* AlS (space group P-62c): rev-vdW-DF2 ρ 2.18 g/cm³, signed distance to the hull of all other phases (positive above) 29 meV per atom
* Zr3AlN (space group Cmcm), interstitial He: r2SCAN He binding energy (one added atom) -2.63 eV, relaxation volume Ω_rel of an interstitial helium atom 4.1 Å^3, change in total cell magnetisation on addition of one helium atom 0.00 μ_B
* Nb6BiTe (space group Pm-3): revTPSS ρ 10.10 g/cm³, total density of states (TDOS) at E_F 0.45 per eV per atom
* GaTi14NbO32 (space group I-4m2), no spin: r²SCAN+U theoretical band gap E_g 2.81 eV
* LuPa3N4 (space group P4/nmm), (111) face: r2SCAN surface energy per unit area 1.79 J/m2
* Bi2Si2O7 (space group Aea2): r2SCAN electronic part of the relative permittivity at the r²SCAN level 3.71
* ordered In0.5Ga0.5N (space group P-42_1m): r2SCAN net magnetic moment μ 0.00 μB/atom
* LuZnBe(PO4)F4 (space group I-4m2): r²SCAN+U, scaled to measurement r²SCAN+U emission energy E_em of Mn²⁺ 2.62 eV
* Sc2Ni2SnTe (space group I-42d): HSE06 theoretical band gap E_g 0.39 eV
* CsDyZnSe3 (space group Cmcm): r²SCAN+rVV10 ρ 5.61 g/cm³, signed distance to the hull of all other phases (positive above) -27 meV per atom; vs experimental value: density = 5.59 g/cm³ (orthorhombic, 153 K, X-ray density)
* Ba2GaV2O9 (space group P21/m): r²SCAN+U ΔH_f -2.63 eV/atom
* Magnéli phase Ti9O17: r2SCAN bulk modulus K 206 GPa